When a near-interface O vacancy complexed with 2 H atoms at a-SiO2/monolayer MoS2 (1.8 Å into the amorphous SiO2 from interface 1) is calculated with r2SCAN+rVV10 (remark: one site in one model; includes a wider rearrangement of the stack; the passivant doesn't stay bonded at the defect; not checked against measurements), the binding energy (positive if bound) relative to 2 free H atoms (charge +2 before and after) is 3.36 eV.
We ran HISS on a near-interface O vacancy complexed with 2 H atoms at a-HfO2/monolayer MoS2 (1.1 Å into the amorphous HfO2 from interface 1) (remark: one site in one model; the defect moves or rebonds away from this site; a lower structure may be missing; not checked against measurements) and found that its binding energy (positive if bound) relative to 2 free H atoms (charge +2 before and after) is 4.21 eV.
When a complex of one oxygen vacancy and 2 hydrogen atoms near the interface of amorphous SiO2 with the β-Ga2O3(-201) substrate (1.0 Å into the β-Ga2O3 from interface 1) is calculated with HISS (remark: one site in one model; the passivant doesn't stay bonded at the defect; includes a wider rearrangement of the stack; not checked against measurements), the binding energy (positive if bound) relative to 2 free H atoms (Fermi level at the VBM of β-Ga2O3) is 11.09 eV and the binding energy (positive if bound) relative to 2 free H atoms (Fermi level at mid-gap of β-Ga2O3) is 5.74 eV.
We ran r²SCAN on a (V_O + 2H) defect near the interface of orthorhombic Hf0.5Zr0.5O2(100) on an amorphous SiO2 layer (3.0 Å into the orthorhombic Hf0.5Zr0.5O2 from interface 1) (remark: one site in one model; a nearby site is lower; a lower state of another sort isn't counted; not checked against measurements) and found that its binding energy (positive if bound) relative to 2 free H atoms (charge +2 before and after) is 4.52 eV and its binding energy (positive if bound) relative to 2 free H atoms (Fermi level at mid-gap of orthorhombic Hf0.5Zr0.5O2) is 4.52 eV.
When an As vacancy with added 2 H near the interface of Al2O3 on Ga-terminated GaAs(001) (1.7 Å into the GaAs from interface 1, the upper cation-terminated (001) face of GaAs against Al2O3) is calculated with r²SCAN (remark: one site in one model; the defect moves or rebonds away from this site; includes a wider rearrangement of the stack; the passivant doesn't stay bonded at the defect; its depth differs with its charge; not checked against measurements), the binding energy (positive if bound) relative to 2 free H atoms (charge +3 before and after) is 4.83 eV and the binding energy (positive if bound) relative to 2 free H atoms (charge +2 before and after) is 3.87 eV.
We ran r²SCAN on a (V_O + 2H) defect near the interface of orthorhombic Hf0.5Zr0.5O2(100) on an amorphous Al2O3 layer (0.7 Å into the amorphous Al2O3 from interface 1) (remark: one site in one model; a lower structure may be missing; the passivant doesn't stay bonded at the defect; not checked against measurements) and found that its binding energy (positive if bound) relative to 2 free H atoms (Fermi level at the VBM of orthorhombic Hf0.5Zr0.5O2) is 8.29 eV.
We ran r²SCAN on a missing oxygen atom with 2 added hydrogen atoms near the interface of SiO2 with the polar faces of Al0.25Ga0.75N (1.0 Å into the amorphous SiO2 from interface 1, the metal face, (0001), of Al0.25Ga0.75N against SiO2) (remark: one site in one model; includes a wider rearrangement of the stack; the passivant doesn't stay bonded at the defect; not checked against measurements) and found that its binding energy (positive if bound) relative to 2 free H atoms (Fermi level at the VBM of Al0.25Ga0.75N) is 7.05 eV.
When a missing nitrogen atom with 2 added hydrogen atoms near the interface of SiO2 with the polar faces of GaN (1.3 Å into the GaN from interface 1, the Ga face, (0001), of GaN against SiO2) is calculated with HISS (remark: one site in one model; the defect moves or rebonds away from this site; includes a wider rearrangement of the stack; an unsure charge correction; the passivant doesn't stay bonded at the defect; its depth differs with its charge; not checked against measurements), the binding energy (positive if bound) relative to 2 free H atoms (charge +3 before and after) is 4.05 eV, the binding energy (positive if bound) relative to 2 free H atoms (charge +2 before and after) is 4.65 eV, the binding energy (positive if bound) relative to 2 free H atoms (Fermi level at the VBM of GaN) is 7.45 eV and the binding energy (positive if bound) relative to 2 free H atoms (Fermi level at mid-gap of GaN) is 4.67 eV.